Relaxed structures from a DFT study of Ru(chd)(CO)3 adsorbed on Ru/Si-terminated CsCl-type RuSi(110)

They can include metastable forms and reference structures, such as a clean host or a free molecule. Learned potentials proposed many of the starting structures, and made any amorphous part.

A slab (C9H8O3Ru57Si56), relaxed in rev-vdW-DF2 with the first 56 atoms held:
133
Lattice="14.3579 0 0 -4.786 11.8446 0 0 0 27.5" pbc="T T F"
Si 3.59 0 6
Si 10.768 0 6
Ru 1.196 0.846 6
Ru 8.375 0.846 6
Si 5.982 1.692 6
Si 13.161 1.692 6
Ru 3.59 2.538 6
Ru 10.768 2.538 6
Si 1.196 3.384 6
Si 8.375 3.384 6
Ru -1.196 4.23 6
Ru 5.982 4.23 6
Si 3.59 5.076 6
Si 10.768 5.076 6
Ru 1.196 5.922 6
Ru 8.375 5.922 6
Si -1.196 6.768 6
Si 5.982 6.768 6
Ru 3.59 7.614 6
Ru 10.768 7.614 6
Si 1.197 8.46 6
Si 8.375 8.46 6
Ru -1.196 9.306 6
Ru 5.982 9.306 6
Si -3.59 10.152 6
Si 3.59 10.152 6
Ru 1.197 10.999 6
Ru 8.375 10.999 6
Si 0 0 8.072
Si 7.179 0 8.072
Ru 4.786 0.846 8.072
Ru 11.965 0.846 8.072
Si 2.393 1.692 8.072
Si 9.572 1.692 8.072
Ru 0 2.538 8.072
Ru 7.179 2.538 8.072
Si 4.786 3.384 8.072
Si 11.965 3.384 8.072
Ru 2.393 4.23 8.072
Ru 9.572 4.23 8.072
Si 0 5.076 8.072
Si 7.179 5.076 8.072
Ru -2.393 5.922 8.072
Ru 4.786 5.922 8.072
Si 2.393 6.768 8.072
Si 9.572 6.768 8.072
Ru 0 7.614 8.072
Ru 7.179 7.614 8.072
Si -2.393 8.46 8.072
Si 4.786 8.46 8.072
Ru 2.393 9.306 8.072
Ru 9.572 9.306 8.072
Si 0 10.152 8.072
Si 7.179 10.152 8.072
Ru -2.393 10.999 8.072
Ru 4.786 10.999 8.072
Ru 1.187 0.845 10.087
Ru 8.364 0.846 10.076
Ru 3.59 2.538 10.085
Ru 10.773 2.537 10.066
Ru -1.183 4.232 10.078
Ru 5.989 4.235 10.091
Ru 1.208 5.937 10.088
Ru 8.347 5.965 10.133
Ru 3.603 7.626 10.089
Ru 10.73 7.661 10.138
Si 8.374 8.457 10.138
Ru -1.208 9.296 10.091
Ru 6.02 9.264 10.135
Ru 8.409 10.95 10.139
Ru 1.187 10.985 10.088
Si 3.59 0.003 10.178
Si 10.761 0.009 10.178
Si 5.98 1.688 10.184
Si 13.16 1.706 10.181
Si 1.198 3.387 10.183
Si 8.374 3.366 10.175
Si 3.589 5.076 10.184
Si 10.775 5.069 10.176
Si -1.185 6.765 10.18
Si 5.969 6.755 10.202
Si 1.196 8.461 10.188
Si -3.572 10.165 10.198
Si 3.577 10.157 10.182
Ru 4.79 0.844 12.121
Ru 11.957 0.861 12.107
Ru 0.001 2.545 12.126
Ru 7.177 2.53 12.125
Ru 2.385 4.229 12.121
Ru 9.573 4.207 12.096
Ru -2.386 5.915 12.105
Ru 4.768 5.909 12.127
Ru -0.003 7.615 12.131
Ru 2.391 9.305 12.13
Ru -2.377 11.019 12.119
Ru 4.776 11.014 12.107
Si -0.012 0.045 12.225
Si 7.188 5.031 12.227
Si -2.366 8.441 12.236
Si 4.758 8.489 12.22
Si 2.408 1.713 12.303
Si 9.566 1.692 12.31
Si 4.772 3.364 12.299
Si 11.968 3.385 12.297
Si -0.003 5.077 12.304
Si 9.583 6.74 12.275
Si 2.37 6.759 12.289
Ru 7.175 7.606 12.318
Ru 9.586 9.323 12.344
Si 0.016 10.159 12.293
Si 7.153 10.184 12.257
Si 2.39 11.843 12.301
C 6.665 7.316 14.288
C 9.991 9.705 14.259
H 10.272 5.724 14.682
O 5.759 6.792 14.848
Ru 8.396 8.316 14.888
O -3.651 10.322 14.969
H 7.916 4.955 15.237
C 7.409 9.839 15.317
C 9.635 6.224 15.416
H 11.14 7.748 15.749
O 6.833 10.732 15.781
C 8.555 5.377 16.032
C 10.144 7.38 16.008
H 9.04 4.5 16.502
C 9.268 8.172 16.822
C 7.933 7.651 16.917
H 6.658 5.915 16.961
C 7.724 6.158 17.057
H 9.608 9.092 17.299
H 7.199 8.271 17.441
H 8.019 5.879 18.085
